{"compound": "Sr2ScTaO6", "space_group": "I4/m", "method": "TASK", "CBM effective mass [m0]": 0.73}
{"compound": "CuPdEu₂P₂", "space_group": "P6̄m2, No. 187", "system": "at the lattice parameters of Ca₂PdCuP₂", "method": "r2SCAN", "min. optical phonon freq. at Γ (imag. as negative) [cm-1]": 83.70}
{"compound": "RbI₂", "space_group": "I4/mmm, No. 139", "method": "WC", "calculated lowest direct bandgap [eV]": 1.705}
{"compound": "orthorhombic CuGeO3", "space_group": "Pmma", "system": "+1% biaxial strain in the (001) plane", "method": "optB86b-vdW+U", "remark": "not the ground state", "maximum atom-resolved spin moment [μ_B]": 0.762}